{"compound": "oxidative attack of H2O2 on the Ga–As bond of the Ga(OH)2(H2O)–AsH2 cluster model of GaAs in water", "system": "etchant conc. 1 M, multistep oxidation, 0 extra explicit H2O", "method": "DLPNO-CCSD(T)/CBS//B3LYP-D4 plus ωB97M-V/SMD solvation", "remark": "this method missed its lab check; B3LYP-D4 and ωB97M-V disagree, so the saddle may be misplaced; the metal has fewer neighbors than in many solids, so may react far more easily than its film; the metal may hold too few waters; ωB97M-V's barriers on metals are below measured ones", "Gibbs free energy barrier at 25 °C (largest rise from the reactants or any preceding minimum) [kJ/mol]": 121.2, "lg(k/s⁻¹) per bond from Eyring theory at 25 °C and c(etchant) = 1 mol/L": -8.4}
{"compound": "the aqueous cleavage of the Si-Ge bond of Si(GeH3)(OH)2-GeH3 (a cluster model of SiGe) by acid hydrolysis with H3O⁺", "system": "3 further explicit waters, etchant at 1 mol/L, direct path with no adduct", "method": "PBE0-D3(BJ)/SMD//B3LYP-D4", "remark": "this method missed its lab check; probably too high, as the hydronium must stay beside the bond; ωB97M-V's barriers for Ge and SiGe are far above those from measured etch rates", "Gibbs free energy barrier at 25 °C (largest rise from the reactants or any preceding minimum) [kJ/mol]": 122.0, "lg(k/s⁻¹) per bond from Eyring theory at 25 °C and c(etchant) = 1 mol/L": -8.6}
{"compound": "HCl-mediated Ge–O bond scission in the GeO2 model cluster Ge(OH)F2-OGe(OH)3 in water", "system": "3 more waters included explicitly, 1 mol dm⁻³ etchant with its components already associated, proceeds associatively", "method": "PBE0-D3(BJ)/SMD//B3LYP-D4", "remark": "this method missed its lab check", "Gibbs free energy barrier at 25 °C (largest rise from the reactants or any preceding minimum) [kJ/mol]": 31.5, "per-bond log10 TST rate (rate in s⁻¹) for 1 M preassociated etchant at T = 25 °C": 7.3}
{"compound": "the aqueous cleavage of the Si-O bond of Si(OH)2F-OSiH3 (a cluster model of SiO2) by H2PO4⁻", "system": "3 further explicit waters, etchant at 1 mol/L, associative path", "method": "PBE0-D3(BJ)/SMD//B3LYP-D4", "remark": "this method missed its lab check", "Gibbs free energy barrier at 25 °C (largest rise from the reactants or any preceding minimum) [kJ/mol]": 47.5, "lg(k/s⁻¹) per bond from Eyring theory at 25 °C and c(etchant) = 1 mol/L": 4.5}
{"compound": "Si–Si hydrolysis of SiH(SiH3)(OH)-SiH3 (silicon cluster model, aqueous, H3PO4-assisted)", "system": "3 additional explicit water molecules, 1 M etchant, associative mechanism", "method": "PBE0-D3(BJ)/SMD//B3LYP-D4", "remark": "this method missed its lab check", "Gibbs free energy barrier at 25 °C (largest rise from the reactants or any preceding minimum) [kJ/mol]": 102.7, "lg(k/s⁻¹) per bond from Eyring theory at 25 °C and c(etchant) = 1 mol/L": -5.2}
{"compound": "the aqueous oxidation of the In-As bond of InCl2(H2O)-AsH2 (a cluster model of InAs) by H2O2", "system": "3 further explicit waters, etchant at 1 mol/L, an alternative to the lowest path found, multistep oxidation", "method": "ωB97M-V/SMD//B3LYP-D4", "remark": "this method missed its lab check; rough, as a constrained structure stands in for a saddle; probably too high, as this functional overestimates saddles with a long O-O bond; the metal has fewer neighbors than in many solids, so may react far more easily than its film; the metal may hold too few waters; ωB97M-V's barriers on metals are below measured ones", "Gibbs free energy barrier at 25 °C (largest rise from the reactants or any preceding minimum) [kJ/mol]": 126.4}
{"compound": "aqueous reaction Si(OH)2NH(SiH2NH)2 (ring cluster model of silicon nitride) + OH⁻ with Si–N cleavage at Si(OH)2-NH", "system": "3 additional explicit water molecules, 1 M etchant, associative mechanism", "method": "r2SCAN-D4/SMD//B3LYP-D4", "remark": "this method missed its lab check; ωB97M-V's Si-N barriers are far below those from measured etch rates", "Gibbs free energy barrier at 25 °C (largest rise from the reactants or any preceding minimum) [kJ/mol]": 49.4, "lg(k/s⁻¹) per bond from Eyring theory at 25 °C and c(etchant) = 1 mol/L": 4.1}
{"compound": "Si–H bond-breaking reaction of the model silicon cluster Si(SiH3)F2-H with HF2⁻ in water", "system": "3 additional explicit water molecules, 1 M etchant, associative mechanism", "method": "PBE0-D3(BJ)/SMD//B3LYP-D4", "remark": "this method missed its lab check", "Gibbs free energy barrier at 25 °C (largest rise from the reactants or any preceding minimum) [kJ/mol]": 33.7, "lg(k/s⁻¹) per bond from Eyring theory at 25 °C and c(etchant) = 1 mol/L": 6.9}
{"compound": "Si–O bond cleavage in the silicon oxynitride cluster model Si(NHSiH3)2(OH)-OSiH3 by OH⁻ in aqueous solution", "system": "3 additional explicit water molecules, 1 M etchant, associative mechanism", "method": "r2SCAN-D4/SMD//B3LYP-D4", "remark": "this method missed its lab check", "Gibbs free energy barrier at 25 °C (largest rise from the reactants or any preceding minimum) [kJ/mol]": 38.6, "lg(k/s⁻¹) per bond from Eyring theory at 25 °C and c(etchant) = 1 mol/L": 6.0}
{"compound": "splitting of SiH3-Cl at the Si-Cl bond by F⁻ under aqueous conditions", "system": "3 additional explicit water molecules, 1 M etchant, associative mechanism", "method": "ωB97M-V/C-PCM//B3LYP-D4", "remark": "this method missed its lab check; rough, as its top isn't a saddle", "Gibbs free energy barrier at 25 °C (largest rise from the reactants or any preceding minimum) [kJ/mol]": 32.3, "lg(k/s⁻¹) per bond from Eyring theory at 25 °C and c(etchant) = 1 mol/L": 7.1}
{"compound": "the aqueous cleavage of the Si-N bond of SiF3-NHSiH3 (a cluster model of silicon nitride) by water (helped by F⁻)", "system": "3 further explicit waters, etchant at 1 mol/L, associative path", "method": "PBE0-D3(BJ)/SMD//B3LYP-D4", "remark": "this method missed its lab check; another path, with a much lower barrier, may be taken instead; ωB97M-V's Si-N barriers are far below those from measured etch rates", "Gibbs free energy barrier at 25 °C (largest rise from the reactants or any preceding minimum) [kJ/mol]": 67.0, "lg(k/s⁻¹) per bond from Eyring theory at 25 °C and c(etchant) = 1 mol/L": 1.1}
{"compound": "the aqueous cleavage of the Si-Ge bond of Si(OSiH3)3-GeH3 (a cluster model of SiGe under its native oxide) by water", "system": "3 further explicit waters, in pure water, an alternative to the lowest path found, direct path with no adduct", "method": "LC-ωPBE-D3(BJ)/SMD//B3LYP-D4", "remark": "this method missed its lab check; ωB97M-V's barriers for Ge and SiGe are far above those from measured etch rates", "Gibbs free energy barrier at 25 °C (largest rise from the reactants or any preceding minimum) [kJ/mol]": 108.9}
{"compound": "aqueous-phase Ge–H bond breaking by F⁻ attack on a GeH(GeH3)2–H cluster representing germanium", "system": "reactants plus 6 explicit H2O, etchant conc. 1 M, direct non-adduct route", "method": "ωB97M-V/SMD//B3LYP-D4", "remark": "this method missed its lab check; ωB97M-V's barriers for Ge and SiGe are far above those from measured etch rates", "Gibbs free energy barrier at 25 °C (largest rise from the reactants or any preceding minimum) [kJ/mol]": 159.7, "lg(k/s⁻¹) per bond from Eyring theory at 25 °C and c(etchant) = 1 mol/L": -15.2, "per-bond log_10(k_TST/L mol⁻¹ s⁻¹) at 25 °C in the dilute limit": -15.2}
{"compound": "the aqueous cleavage of the Ge-Si bond of Ge(SiH3)(OH)2-SiH3 (a cluster model of SiGe) by HF with HCl", "system": "3 further explicit waters, etchant at 1 mol/L, its parts already together, an alternative to the lowest path found, direct path with no adduct", "method": "r2SCAN-D4/SMD//B3LYP-D4", "remark": "this method missed its lab check; ωB97M-V's barriers for Ge and SiGe are far above those from measured etch rates", "Gibbs free energy barrier at 25 °C (largest rise from the reactants or any preceding minimum) [kJ/mol]": 135.2}
{"compound": "Ge–Si bond oxidation in GeH2(SiH3)-SiH3 (SiGe model cluster) by aqueous HO2⁻", "system": "etchant conc. 1 M, multistep oxidation, 0 extra explicit H2O", "method": "r2SCAN-D4/SMD//B3LYP-D4", "remark": "this method missed its lab check; with so few waters the separated reactants lie too high, so the etchant seems too reactive; ωB97M-V's barriers for Ge and SiGe are far above those from measured etch rates", "ΔG‡(25 °C, largest rise from reactants or any earlier minimum, incl. off-path) [kJ/mol]": 25.2, "lg(k/s⁻¹) per bond from Eyring theory at 25 °C and c(etchant) = 1 mol/L": 8.4}
{"compound": "aqueous-phase hydrolysis of the Al-Sb linkage by water in the Al(OH)2(H2O)-SbH2 cluster representing AlSb", "system": "hydrolytic cleavage in neat water with 3 additional explicit waters", "method": "r2SCAN-D4/SMD//B3LYP-D4", "remark": "this method missed its lab check; the metal has fewer neighbors than in many solids, so may react far more easily than its film; the metal may hold too few waters; ωB97M-V's barriers on metals are below measured ones", "Gibbs free energy barrier at 25 °C (largest rise from the reactants or any preceding minimum) [kJ/mol]": 21.9, "log₁₀(k_TST/s⁻¹) per bond (pure H₂O, 25 °C)": 9.0}